AgTeO3 in P2_1/m
functional: r2SCANh, of the electrons alone, at long wavelengths
optical birefringence: 0.120
index of refraction (n): 2.146